formula	symmetry	case	functional	result
RuCo6	C2/m	Al substituting for Co (next to 10 Co and 2 Ru), 16.7% Al	r2SCAN meta-GGA	electronic DOS in a window of about ±0.4 eV centered on the Fermi energy 0.767 states/eV per atom; spin polarization near the Fermi level -43.43 %; M_tot per cell 9.29 μB; largest local spin magnetic moment μ_spin 1.788 μB
bcc tantalum	-	substitutional Mo atom (Mo_Ta), with 12.5% molybdenum	DFT (PBEsol)	electronic DOS in a window of about ±0.4 eV centered on the Fermi energy 1.178 states/eV per atom
TaW2	Fmmm	-	DFT (PBEsol)	electronic DOS in a window of about ±0.4 eV centered on the Fermi energy 0.481 states/eV per atom
ordered Sn0.375Si0.125Ge0.5	P-43m, cubic	-	DFT (PBEsol)	electronic DOS in a window of about ±0.4 eV centered on the Fermi energy 0.062 states/eV per atom; mixing energy relative to SiGe and SnGe in the F-43m structure 28.61 meV/atom